First-principles data

At the PBEsol level, Sc₂MoN₂O₂ (No. 187) shows a heat of formation of -1.88 eV atom⁻¹. At the HSE06@PBE level, ordered Cd₀.₂₅Zn₀.₇₅S₀.₇₅Se₀.₂₅ (No. 160) shows a theoretical bandgap energy of 2.57 eV.